Calculated properties

Crystal & Symmetry & System & Functional & Remark & Initial-state Se 3d binding-energy shift from the perfect crystal (one atom 2.2 Å from the defect's centre) [eV] & Initial-state Se 3d binding-energy shift from the perfect crystal (mean over 2 atoms 3.0 Å from the defect's centre) [eV] & Initial-state Se 3d binding-energy shift from the perfect crystal (mean over 2 atoms 3.2 Å from the defect's centre) [eV] & Initial-state Zn 2p binding-energy shift from the perfect crystal (mean over 2 atoms 3.3 Å from the defect's centre) [eV] & Initial-state Se 3d binding-energy shift from the perfect crystal (one atom 3.8 Å from the defect's centre) [eV] & Initial-state Se 3d binding-energy shift from the perfect crystal (one atom 4.3 Å from the defect's centre) [eV] \\
\hline
zinc-blende ZnSe & F-43m & Li on Zn's site next to Li on Zn's site, charge 0 & r2SCAN & such values missed their lab check, which had only other elements & 0.88 & -0.56 & -0.58 & -0.27 & 0.92 & -0.46 \\